DFT results

TiSi₂ (titanium disilicide) [Fddd], aluminum atoms randomly occupying silicon lattice sites, 6.2 per 100 lattice sites, or 9% of the Si sites by PBEsol → theoretical density 4.10 g/cm^3, ΔV/V0 vs. the defect-free crystal with equal site count (uncertainty ≥ 0.5 percentage points) 1.8 %
amorphous solid Ru₃₆Ta₂₄C₄₀, melt-quenched by PBEsol (remark: some light atoms bonded to each other; a learned potential made the glass) → mass per unit volume 12.0 g/cm^3
amorphous solid Ir₆₀Ta₁₅N₂₅, melt-quenched by PBEsol (remark: its elements have begun to separate, so it may depend on the cell's size; a learned potential made the glass) → mass per unit volume 17.4 g/cm^3
amorphous In-Ga-Sn oxide (In:Ga:Sn = 4:1:1) by r2SCAN (remark: a learned potential made the glass; this method missed its lab check) → density 6.61 g/cm³
solid Li4Rb4(OtBu)8, molecular crystal, space group P21, 2 formula units per primitive cell by rev-vdW-DF2 → calculated density 1.334 g/cm^3, lattice parameter (unique axis) 16.995 Å
vacancy-compensated Sc-doped Pca2₁ HfO₂, Sc on 12.5% of cation sites and vacancies on 3.12% of O sites, (001) film at 0% biaxial strain, one quasi-random Hf28Sc4O62 cell by r²SCAN+rVV10 → calculated density 9.678 g/cm^3, effective polar optical phonon frequency 303 cm^-1
La-doped, O-deficient tetragonal HfO₂ (P42/nmc) with La on 12.5% of cation sites and compensating vacancies on 3.12% of O sites, clamped to the polar phase's (001) plane at +2% biaxial strain, in its own lowest orientation, one quasi-random Hf28La4O62 cell by r²SCAN+rVV10 (remark: the tetragonal cell is distorted, and is tetragonal only on average) → calculated density 9.581 g/cm^3, effective polar optical phonon frequency 236 cm^-1
polar orthorhombic (Pca21) ZrO2 with Nd on 6.25% of the cation sites and compensating vacancies on 1.56% of the O sites, (111) film at +2% biaxial strain, one quasi-random Zr30Nd2O63 cell by r²SCAN+rVV10 → calculated density 5.946 g/cm^3, effective polar optical phonon frequency 265 cm^-1
Ru (ruthenium metal) [P6₃/mmc], arsenic atoms randomly occupying ruthenium lattice sites, 12.0 per 100 lattice sites by PBEsol → theoretical density 12.1 g/cm^3, ΔV/V0 vs. the defect-free crystal with equal site count (uncertainty ≥ 0.5 percentage points) 1.7 %
Ta (tantalum metal) [Im-3m], ruthenium atoms randomly occupying tantalum lattice sites, 3.0 per 100 lattice sites by PBEsol → theoretical density 17.1 g/cm^3, ΔV/V0 vs. the defect-free crystal with equal site count (uncertainty ≥ 0.5 percentage points) -0.8 %
solid Ga2(CH2SiMe3)4(OSiMe3)2 (CH2SiMe3 has SMILES C[Si](C)(C)[CH2-]), molecular crystal, space group P-1, 2 formula units per primitive cell, hypothetical packing copied from the In analogue by rev-vdW-DF2 → calculated density 1.192 g/cm^3
bulk solid MnSn(CO)₅Cl₃, molecular crystal, space group P21/c, 8 formula units per primitive cell by rev-vdW-DF2 → calculated density 2.371 g/cm^3, lattice parameter (unique axis) 13.110 Å, lowest optic mode frequency at the Brillouin-zone centre 20 cm^-1